DFT results

Within HSE06 on r2SCAN+rVV10 geometries, the nonpolar orthorhombic Pbcn polymorph of Hf0.5Zr0.5O2 at an Sn cation fraction of 18.8% (stress-free, one quasi-random Hf13Zr13Sn6O64 cell) (remark: not checked against measurements) is found to have a shift of the highest occupied level from its position in the polar Pca2_1 phase, using anion alignment of -0.36 eV and a lowest unoccupied level relative to that of the polar Pca21 phase, aligned at the anions of 0.16 eV.
Cd-doped monoclinic Hf0.5Zr0.5O2 (P21/c) with Cd on 6.25% of cation sites and charge-compensating vacancies on 3.12% of O sites (stress-free, one quasi-random Hf15Zr15Cd2O62 cell) was studied in HSE06 on r2SCAN+rVV10 geometries (remark: not checked against measurements), where its shift of the highest occupied level from its position in the polar Pca2_1 phase, using anion alignment equals -0.12 eV and its lowest unoccupied level relative to that of the polar Pca21 phase, aligned at the anions equals 0.28 eV.
t-HfO2:Ga (P42/nmc) with 18.8% Ga on the cation sublattice and 4.69% charge-compensating V_O on the O sublattice (stress-free, one quasi-random Hf26Ga6O61 cell) was studied in HSE06 on r2SCAN+rVV10 geometries (remark: not checked against measurements; the tetragonal cell is distorted, and is tetragonal only on average), where its shift of the highest occupied level from its position in the polar Pca2_1 phase, using anion alignment equals -0.08 eV and its lowest unoccupied level relative to that of the polar Pca21 phase, aligned at the anions equals 0.22 eV.
Within HSE06 on r2SCAN+rVV10 geometries, Sc/Ta co-doped tetragonal Hf0.5Zr0.5O2 (P42/nmc) with 6.25% Sc and 6.25% Ta on the cation sites (stress-free, one quasi-random Hf14Zr14Sc2Ta2O64 cell) (remark: not checked against measurements) is found to have a shift of the highest occupied level from its position in the polar Pca2_1 phase, using anion alignment of -0.16 eV and a lowest unoccupied level relative to that of the polar Pca21 phase, aligned at the anions of 0.05 eV.